Li2OHI (Pnma) by derived from HSE06, and from the Bethe-Salpeter equation (on r2SCAN's bands, from G0W0's gap), with any spin-orbit correction -> photon energy of the first bright exciton, with its try's spin-orbit shift 5.92 eV
Rb2O2 (Immm) by r2SCAN+rVV10 -> formation energy -1.18 eV per atom [observed: formation enthalpy = -472 kJ/mol (298 K)]
NaGeBO4 (I-4), (103)-oriented surface by r2SCAN (remark: may be polar) -> surface energy 1.43 J/m²
CuHf2Si4 (Cmcm) by r2SCAN -> plasma energy in r2SCAN 3.57 eV, resistivity at 300 K of a square wire 8 nm wide in r2SCAN 36.9 μΩ cm, phonon-limited resistivity at 77 K by Ziman's formula in r2SCAN 2.57 μΩ cm, Drude lifetime of the electrons at 300 K in r2SCAN 15.8 fs, rise of the phonon-limited resistivity with temperature at 300 K in r2SCAN 0.400 % per K, ratio of the highest to the lowest resistivity by direction in r2SCAN 3.94
Pb2TeBr2 (Pnma) by HSEsol -> volume 32.2 Å³ per atom
Tb2SbN (P4/nmm) by r2SCAN+rVV10 (remark: 4f levels left out) -> computed band gap 0.00 eV
MgCe4N5 (I4/mmm) by r2SCAN (remark: the magnetic order is undecided) -> net magnetic moment 0.00 μB per atom
BiBeHf (Cmcm) by r2SCAN+rVV10 -> bulk modulus 53 GPa
perovskite SnSrO3 (Pnma) by r2SCAN -> lattice thermal conductivity in its best direction at 300 K by the Boltzmann equation in r2SCAN 5.03 W/(m K)
triclinic NbS3, no spin by r2SCAN+rVV10 -> density 4.09 g/cm³, cohesive energy 4.95 eV/atom [observed: NbS3 (distorted ZrSe3 type, P-1): density = 4.143 g/cm³]
AgPd2Si4 (R-3m) by r2SCAN -> formation energy -0.07 eV per atom
GaP, (311)-oriented surface by r2SCAN+rVV10 (remark: may be polar) -> surface energy 1.29 J/m² [observed: GaP (F-43m): surface energy = 2.6 J/m² (single crystal, (100) face, indentation bend fracture)]